DFT results

[PBEsol] CoPdSi2 (P4mm): formation energy = -0.52 eV per atom
[PBE] ZrTi3Si2Ge2 (Pm, No. 6), at 8 GPa: volume = 15.5 Å³ per atom